First-principles data

monoclinic zirconia, Ga_Zr–Ti_Zr, charge 0, spin 1/2, about C1 symmetry, nucleus: Zr with 7 O at 2.05 to 2.23 Å, 2.15 Å from the atom with the most spin by DD-PBE0 on HSE06 geometries (remark: a lower, rearranged state exists) => ∫(ρ↑ − ρ↓) dV over the atom's Voronoi cell -0.015 electrons